First-principles data

Formula  Symmetry  System  Method  Remark  Result
Ir2Ni  P-3m1  -0.75% biaxial strain in the (11-20) plane  GGA-PBEsol  -  cell volume per atom 13 Å3/atom
trigonal ordered YAs0.5Sb0.5  P3m1, trigonal  6 GPa  r²SCAN  -  electronic density of states near the Fermi level (within about 0.2 eV) 0.146 states/eV per atom
orthorhombic ordered Mg0.75Hg0.25Te0.25Se0.75  Ima2, orthorhombic  -  PBEsol+D3(BJ)  doubtful: it includes the strain energy of another functional's geometry  energy relative to the R3m ordering 2.063 meV atom⁻¹
orthorhombic Sc4SiPS2  Cccm, orthorhombic  -  BEEF-vdW  -  calculated band gap 0.0 eV
rhombohedral NdGdO2  R-3m, rhombohedral  -  HSE  -  calculated band gap 0.0 eV
tetragonal GaAu2AsSe4  I-4, tetragonal  -  SCAN+rVV10  -  median of the energy distribution of optical transitions 2.116 eV
orthorhombic ordered Y2PTe0.25Se0.75  Imm2, orthorhombic  2 GPa  GGA-PBEsol  -  electronic density of states near the Fermi level (within about 0.4 eV) 0.353 states/eV per atom
tetragonal AlMn4  I4/m, tetragonal  -  PET-OMat-S (machine-learned potential)  -  G_Hill 96.15 GPa; Young's modulus (Voigt–Reuss–Hill average) 246.8 GPa; c11 312.1 GPa; c12 104.0 GPa; c13 151.5 GPa; c33 271.9 GPa
orthorhombic Al3Y2  Cmcm, orthorhombic  -  HSE  -  calculated band gap 0.0 eV
cubic AlFe2Cr  F-43m, cubic  -  PBEsol+DMFT  -  largest lasting magnetic moment of any d shell in the paramagnetic regime 2.200 Bohr magnetons; largest instantaneous d-shell magnetic moment 2.715 Bohr magnetons
SbP5  Cm  -  r2SCAN+D3(BJ)  -  electronic density of states near the Fermi level (within about 0.2 eV) 0.048 states/eV per atom
CsTlSnF6  P312  -  PBEsol0  -  calculated band gap 6.9 eV